Calculated properties

At the HSE06 level, ordered Mg0.25Cd0.75S (R3m) shows a calculated VBM–CBM gap of 2.45 eV.

At the PBEsol level, FrRuCl2F4 (P-1) (remark: not the ground state) shows a Voigt–Reuss–Hill shear modulus of 4.43 GPa, a Hill-averaged Young's modulus of 11.55 GPa, a highest Γ-point phonon frequency of the simulation cell of 612.2 cm-1, a largest local spin magnetic moment μ_spin of 1.641 μB, a ν (Hill average) of 0.303 and a polycrystalline longitudinal sound velocity of 1.893 km s⁻¹.